Formula, System, Theory, Result
the gas-phase reaction Cu(hfac)2(NMe3) → Cu(hfac)2 + NMe3, hfac: hexafluoroacetylacetonato, PBE0-D3(BJ), "r(Cu-N), leaving ligand, reactant geometry 2.056 Å; Wiberg-Mayer bond order to the leaving group (total) 0.29; relaxed force constant of the bond that breaks 102 N/m; QTAIM charge of the leaving ligand in the reactant 0.21 e; De to unrelaxed fragments 169 kJ/mol"
gas-phase reaction CuCp(N2) → CuCp + N2, -, PBE0-D3(BJ), "r(Cu-N), leaving ligand, reactant geometry 1.784 Å; Wiberg-Mayer bond order to the leaving group (total) 0.50; relaxed force constant of the bond that breaks 228 N/m; QTAIM charge of the leaving ligand in the reactant -0.15 e; De to unrelaxed fragments 126 kJ/mol"
gas-phase reaction Cu(nacnac)(py) → Cu(nacnac) + pyridine, "nacnac: N,N'-dimethyl-2,4-pentanediiminato, py: pyridine", PBE0-D3(BJ), "r(Cu-N), leaving ligand, reactant geometry 1.910 Å; Wiberg-Mayer bond order to the leaving group (total) 0.34; relaxed force constant of the bond that breaks 142 N/m; QTAIM charge of the leaving ligand in the reactant -0.02 e; De to unrelaxed fragments 128 kJ/mol"
gas-phase reaction Cu(acac)(NMe3) → Cu(acac) + NMe3, acac: acetylacetonato, PBE0-D3(BJ), "r(Cu-N), leaving ligand, reactant geometry 1.953 Å; Wiberg-Mayer bond order to the leaving group (total) 0.29; relaxed force constant of the bond that breaks 141 N/m; QTAIM charge of the leaving ligand in the reactant 0.13 e; De to unrelaxed fragments 162 kJ/mol"
gas-phase reaction Cu(hfac)2(NH3) → Cu(hfac)2 + NH3, hfac: hexafluoroacetylacetonato, PBE0-D3(BJ), "r(Cu-N), leaving ligand, reactant geometry 2.015 Å; Wiberg-Mayer bond order to the leaving group (total) 0.31; relaxed force constant of the bond that breaks 116 N/m; QTAIM charge of the leaving ligand in the reactant 0.18 e; De to unrelaxed fragments 142 kJ/mol"
the gas-phase reaction Cu(iPr-fmd) → Cu + iPr-fmd, "iPr-fmd: N,N'-diisopropylformamidinato", PBE0-D3(BJ), "r(Cu-N), leaving ligand, reactant geometry 2.011 Å; Wiberg-Mayer bond order to the leaving group (total) 0.67; QTAIM charge of the leaving ligand in the reactant -0.58 e; De to unrelaxed fragments 264 kJ/mol"